First-principles data

| formula | case | method | remark | isotropic ⁶⁹Ga hyperfine coupling a [MHz] | axial ⁶⁹Ga hyperfine coupling b (A∥ = a + 2b) [MHz] |
|---|---|---|---|---|---|
| GaN (gallium(III) nitride) | pair made of Ga-site Li and the Li interstitial (Li(Ga)–Li(i)), charge +1, spin 1, about Cs symmetry, nucleus: Ga with 4 N at 1.91 to 1.98 Å and 1 Li at 2.63 Å, 1.98 Å from the atom with the most spin, mean of 2 alike | r2SCAN on HSE06 geometries | the isotropic part lacks core polarization; in a test radical the isotropic part was over 25% off the all-electron value | -46.6 | 1.04 |